{"compound": "junction between Ba0.5Sr0.5Hf0.5Sn0.5O3 and Ba0.5Pb0.5Zr0.75Ge0.25O3, coherently strained to (001)-oriented Ba0.5Sr0.5Hf0.5Sn0.5O3", "method": "a dielectric-dependent hybrid with spin–orbit coupling", "valence-band offset (Ba0.5Sr0.5Hf0.5Sn0.5O3 minus Ba0.5Pb0.5Zr0.75Ge0.25O3) [eV]": -0.875, "calculated band gap Eg of Ba0.5Sr0.5Hf0.5Sn0.5O3 [eV]": 6.613, "calculated band gap Eg of Ba0.5Pb0.5Zr0.75Ge0.25O3 [eV]": 4.505}
{"compound": "junction between Cd0.8125Zn0.1875Se and GaSb, coherently strained to (110)-oriented GaSb", "method": "HSE06 with spin–orbit coupling", "valence-band offset (Cd0.8125Zn0.1875Se minus GaSb) [eV]": -1.477, "calculated band gap Eg of Cd0.8125Zn0.1875Se [eV]": 1.403, "calculated band gap Eg of GaSb [eV]": 0.593}
{"compound": "junction between BaTi0.5Zr0.5O3 and K0.5Na0.5Ta0.75Nb0.25O3, coherently strained to (001)-oriented La0.5Y0.5ScO3", "method": "a dielectric-dependent hybrid with spin–orbit coupling", "valence-band offset (BaTi0.5Zr0.5O3 minus K0.5Na0.5Ta0.75Nb0.25O3) [eV]": 0.062, "calculated band gap Eg of BaTi0.5Zr0.5O3 [eV]": 4.117, "calculated band gap Eg of K0.5Na0.5Ta0.75Nb0.25O3 [eV]": 3.509}
{"compound": "junction between In0.125Al0.625Ga0.25N and GaN, coherently strained to (10−10)-oriented GaN", "method": "HSE06 with spin–orbit coupling", "remark": "this method failed a lab check: barrier for holes", "valence-band offset (In0.125Al0.625Ga0.25N minus GaN) [eV]": -0.242}
{"compound": "junction between β-Ga2O3 and β-Ga1.75Al0.25O3, coherently strained to (010)-oriented β-Ga1.75Al0.25O3", "method": "a dielectric-dependent hybrid with spin–orbit coupling", "remark": "this method failed a lab check: barrier for holes", "valence-band offset (β-Ga2O3 minus β-Ga1.75Al0.25O3) [eV]": -0.030}
{"compound": "junction between Sr0.5Pb0.5Hf0.25Ti0.75O3 and CaHfO3, coherently strained to (001)-oriented CaHfO3", "method": "a dielectric-dependent hybrid with spin–orbit coupling", "valence-band offset (Sr0.5Pb0.5Hf0.25Ti0.75O3 minus CaHfO3) [eV]": 1.365, "calculated band gap Eg of Sr0.5Pb0.5Hf0.25Ti0.75O3 [eV]": 2.668, "calculated band gap Eg of CaHfO3 [eV]": 6.698}
{"compound": "junction between ZnO and Zn0.8125Cd0.1875O, coherently strained to (0001)-oriented Mg0.3125Zn0.6875O", "method": "HSE06 with spin–orbit coupling", "remark": "this method failed a lab check: barrier for holes", "valence-band offset (ZnO minus Zn0.8125Cd0.1875O) [eV]": -0.098}
{"compound": "junction between AlSb0.5P0.5 and Cd0.375Zn0.625Se, coherently strained to (110)-oriented AlSb0.5P0.5", "method": "HSE06 with spin–orbit coupling", "valence-band offset (AlSb0.5P0.5 minus Cd0.375Zn0.625Se) [eV]": 0.901, "calculated band gap Eg of AlSb0.5P0.5 [eV]": 1.484, "calculated band gap Eg of Cd0.375Zn0.625Se [eV]": 1.852}
{"compound": "junction between CdSe0.4375S0.5625 and Ga0.75In0.25Sb, coherently strained to (110)-oriented GaSb", "method": "HSE06 with spin–orbit coupling", "valence-band offset (CdSe0.4375S0.5625 minus Ga0.75In0.25Sb) [eV]": -1.754, "calculated band gap Eg of CdSe0.4375S0.5625 [eV]": 1.557, "calculated band gap Eg of Ga0.75In0.25Sb [eV]": 0.428}
{"compound": "junction between KSb0.5Nb0.5O3 and KNbO3, coherently strained to (001)-oriented KSb0.5Nb0.5O3", "method": "a dielectric-dependent hybrid with spin–orbit coupling", "valence-band offset (KSb0.5Nb0.5O3 minus KNbO3) [eV]": -0.444, "calculated band gap Eg of KSb0.5Nb0.5O3 [eV]": 4.527, "calculated band gap Eg of KNbO3 [eV]": 2.909}
{"compound": "GaN/In0.125Al0.875N on AlN(0001)", "method": "HSE06 with spin–orbit coupling", "remark": "this method failed a lab check: barrier for holes", "valence-band offset (GaN minus In0.125Al0.875N) [eV]": 0.542}
{"compound": "junction between GaP0.625As0.375 and Cd0.1875Zn0.8125S, coherently strained to (110)-oriented Al0.4375Ga0.5625P", "method": "HSE06 with spin–orbit coupling", "valence-band offset (GaP0.625As0.375 minus Cd0.1875Zn0.8125S) [eV]": 1.366, "calculated band gap Eg of GaP0.625As0.375 [eV]": 1.857, "calculated band gap Eg of Cd0.1875Zn0.8125S [eV]": 3.040}
{"compound": "junction between PbTi0.5Sn0.5O3 and YLu0.5Al0.5O3, coherently strained to (001)-oriented YLu0.5Al0.5O3", "method": "a dielectric-dependent hybrid with spin–orbit coupling", "valence-band offset (PbTi0.5Sn0.5O3 minus YLu0.5Al0.5O3) [eV]": 0.733, "calculated band gap Eg of PbTi0.5Sn0.5O3 [eV]": 3.027, "calculated band gap Eg of YLu0.5Al0.5O3 [eV]": 7.214}
{"compound": "junction between β-Al1.25In0.5Ga0.25O3 and β-Ga2O3, coherently strained to (−201)-oriented β-Ga2O3", "method": "a dielectric-dependent hybrid with spin–orbit coupling", "remark": "this method failed a lab check: barrier for holes", "valence-band offset (β-Al1.25In0.5Ga0.25O3 minus β-Ga2O3) [eV]": 0.088}
{"compound": "β-AlGaO3/β-Al1.5Ga0.5O3 on β-Al1.5Ga0.5O3(001)", "method": "a dielectric-dependent hybrid with spin–orbit coupling", "remark": "this method failed a lab check: barrier for holes", "valence-band offset (β-AlGaO3 minus β-Al1.5Ga0.5O3) [eV]": 0.165}
{"compound": "In0.25Al0.75As/Ge on In0.25Al0.75As(110)", "method": "HSE06 with spin–orbit coupling", "valence-band offset (In0.25Al0.75As minus Ge) [eV]": -1.120, "calculated band gap Eg of In0.25Al0.75As [eV]": 1.938, "calculated band gap Eg of Ge [eV]": 0.291}